A freestanding sheet of Sn2ZrPtS8 was studied in PBEsol, where its mixing enthalpy ΔH_mix with respect to SnPtS4 and SnZrS4 in the same 2D structure equals 29.92 meV per atom.